DFT results

In experiments on bulk CeCoGe3 (BaNiSn3 type, I4mm), the band gap is 0 eV (a metal, no gap).
Q: What does optPBE-vdW give for tetragonal CeCoGe3 (100) (I4mm) (6.4 Å thin film)?
A: The calculated band-gap energy is 0.00 eV.

Task: estimate the hybrid DFT (HSE06) result for monoclinic Nb4Co3RuAl2 (C2).
Answer: calculated band-gap energy 0.00 eV

Task: estimate the r²SCAN+SOC result for hexagonal Zr6GeBi2 (10-10) (P-62m) (19.8 Å thin film).
Answer: calculated band-gap energy 0.00 eV

Task: estimate the hybrid DFT (HSE06) result for Mg3Zn4CdS2Se2Te4 (P1).
Answer: calculated band-gap energy 2.49 eV

Q: What does DFT (r2SCAN) give for orthorhombic TiCo2NiSi2 (100) (Pmn2_1) (3.6 Å thin film) (remark: doubtful: the gap is so narrow that the bands may be crossed or inverted)?
A: The calculated band-gap energy is 0.12 eV.

Q: What does DFT-PBEsol give for orthorhombic LuCuO3 (100) (Pnma) (6.1 Å thin film)?
A: The calculated band-gap energy is 0.27 eV.

Task: estimate the DFT (LDA) result for monoclinic Mg2C3 (C2/m).
Answer: calculated band-gap energy 1.59 eV

Task: estimate the DFT (r2SCAN) result for the (001) surface of KScTi2O6 (C2/c) (11.7 Å film).
Answer: calculated band-gap energy 3.99 eV

Task: estimate the HSE03 result for hexagonal MgScPt (10-10) (P-62m) (6.1 Å thin film).
Answer: calculated band-gap energy 0.00 eV

Measurements on bulk YSi2 (phase not stated) find a band gap of 0 eV (metallic, no gap).
Q: What does hybrid DFT (HSE06) give for AlB2-type YSi2 (10-11) (10.4 Å thin film)?
A: The calculated band-gap energy is 0.00 eV.

Task: estimate the HISS result for the (11-20) surface of Co3Al4 (R3m) (6.8 Å film).
Answer: calculated band-gap energy 0.00 eV

Q: What does hybrid DFT (HSE06) give for triclinic Cd6TeSe5 (P1) (remark: doubtful)?
A: The calculated band-gap energy is 0.78 eV.

Task: estimate the hybrid DFT (HSE06) result for the (001) surface of VNbO4 (C2/m) (12.5 Å film).
Answer: calculated band-gap energy 2.46 eV

Q: What does hybrid DFT (HSE06) give for a thin (001)-oriented layer of La2SnO (thickness: approx. 9 Å, indexing: ordered cell)?
A: The calculated band-gap energy is 0.00 eV.

Task: estimate the hybrid DFT (HSE06) result for cubic CuGaGe (110) (F-43m) (6.1 Å thin film).
Answer: calculated band-gap energy 0.00 eV

Task: estimate the HISS result for a thin (001)-oriented layer of Co2Pt (roughly 11 Å in thickness, outermost Co sites occupied by Fe).
Answer: calculated band-gap energy 0.00 eV

Task: estimate the hybrid DFT (HSE06) result for monoclinic Fe5Co (P2/m).
Answer: calculated band-gap energy 0.00 eV

Task: estimate the hybrid DFT (HSE06) result for monoclinic Sc5HfN6 (010) (C2/m) (9.5 Å thin film).
Answer: calculated band-gap energy 0.00 eV

Q: What does vdW-DF3-opt1 give for the (11-20) surface of TaWMo2P4 (P3m1) (6.4 Å film)?
A: The calculated band-gap energy is 0.00 eV.

Task: estimate the DFT-PBEsol result for the (110) surface of half-Heusler HfRhAs (F-43m) (8.5 Å film).
Answer: calculated band-gap energy 0.00 eV

Q: What does HSE06+D3(BJ) give for monoclinic W3Mo2S5Se5 (Cm)?
A: The calculated band-gap energy is 1.45 eV.

Task: estimate the hybrid DFT (HSE06) result for tetragonal ZrGaSe (100) (P4/nmm) (9.1 Å thin film).
Answer: calculated band-gap energy 0.00 eV

Q: What does DD-r²SCANH give for triclinic PdPtSn2S8 (P-1)?
A: The calculated band-gap energy is 1.07 eV.

Task: estimate the SCAN+rVV10 result for tetragonal BaPdP (I4_1md).
Answer: calculated band-gap energy 0.00 eV

Task: estimate the DFT-PBEsol result for orthorhombic InAlPAs (100) (Pmn2_1) (8.2 Å thin film).
Answer: calculated band-gap energy 1.29 eV

Task: estimate the DFT (r2SCAN) result for the (10-10) surface of Sc3Rh2In3 (P-62m) (19.2 Å film).
Answer: calculated band-gap energy 0.00 eV

Task: estimate the HSEsol result for the (10-10) surface of TiAl2 (P63/mmc) (8.8 Å film).
Answer: calculated band-gap energy 0.00 eV

Task: estimate the hybrid DFT (HSE06) result for rhombohedral Ag4Cu3Al (11-20) (R3m) (4.2 Å thin film).
Answer: calculated band-gap energy 0.00 eV

Q: What does PBEsol+D3 give for monoclinic Hg3CdSeSTe2 (Pm)?
A: The calculated band-gap energy is 0.00 eV.

Q: What does DFT (r2SCAN) give for tetragonal TaRu2In (P4/mmm)?
A: The calculated band-gap energy is 0.00 eV.

Task: estimate the DFT-PBEsol result for tetragonal Nb5Mo4Ru (P4/mmm).
Answer: calculated band-gap energy 0.00 eV

Task: estimate the optB88-vdW result for monoclinic CaScCuSe3 (001) (P2_1/m) (16.9 Å thin film).
Answer: calculated band-gap energy 0.57 eV